Calculated properties

DFT (r2SCAN) run on Pt₂Se₃Te (P2/m), under biaxial strain of +2% in the (001) plane (remark: doubtful) finished: average DOS within approximately ±0.4 eV of the Fermi level = 0.248 states/eV per atom
DFT (r2SCAN) run on LaLuMgO₄ (I4mm) finished: reciprocal of the direction-averaged inverse hole effective mass = 2.239 m₀
TPSS run on C₂SiV (P3m1) (remark: doubtful: it includes the strain energy of another functional's geometry) finished: heat of formation = -0.07 eV atom⁻¹
DFT (PBEsol) run on AlCuO₈W₂ (P2) (remark: doubtful) finished: reciprocal of the direction-averaged inverse hole effective mass = 1.834 m₀
DFT (LDA) run on hcp Ag, under biaxial strain of -3% in the (0001) plane finished: lattice strain perpendicular to the (0001) planes = 2.907 %
PET-OMat-S+D3(BJ) (machine-learned potential) run on zinc-blende CHf, uniaxially strained by +3% along [001], zero transverse strain finished: strain energy Es = 8.497 meV/atom, uniaxial stress (+ tensile, − compressive) = 5.824 GPa
optB88-vdW run on CdMgTe₂ (R3m) finished: volume per atom = 34.9 A^3/atom
PET-OMAD-S (machine-learned potential) run on GaIn₇N₈ (P3m1) finished: heat of formation = -0.06 eV atom⁻¹